At the DFT (PBEsol) level, purple plague (AuAl₂) [Fm-3m, #225] (at 5 GPa) shows a density of states within about 0.2 eV of the Fermi energy of 0.294 states/eV per atom, an average electron speed at the Fermi level of 11.02 10⁵ m/s, an intraband plasma frequency ω_p (isotropic average) of 7.708 eV and a bulk resistivity × MFP, directional mean of 9.926 10⁻¹⁶ Ω m². At the DFT (PBEsol) level, Ga₃Ge [P6₃/mmc, #194] shows a density of states within about 0.2 eV of the Fermi energy of 0.474 states/eV per atom. At the DFT (PBE) level, PbSiGe2 [P3m1] (remark: doubtful: the k-mesh, or the interpolation on it, may be too coarse) shows a density of states within about 0.2 eV of the Fermi energy of 0.137 states/eV per atom. According to DFT (PBEsol), V₃C₂F [P-4m2, #115] (in the unit cell of Ti₃C₂F) has a density of states within about 0.2 eV of the Fermi energy of 0.976 states/eV per atom, a spin polarization around the Fermi energy of 48.36 % and a largest local spin magnetic moment μ_spin of 0.877 Bohr magnetons.